| crystal | symmetry | method | result |
|---|---|---|---|
| CuZn2GaS4 | I-42m | HSE06 with spin-orbit coupling where it matters, at 300 K | hole density-of-states effective mass (HSE06) 1.08 mₑ |
| Zn3SeS2 | Imm2 | r2SCAN | ΔHf -0.9 eV/atom |
| Ti6N5 | C2/m | r2SCAN | atomic volume 10 Å³/atom |
| BaCa2Sn2O7 | Cmc2_1 | r2SCAN | D_calc 5.66 g cm⁻³; energy above the lowest-energy combination of other phases 55 meV/atom; cohesive energy 5.28 eV/atom |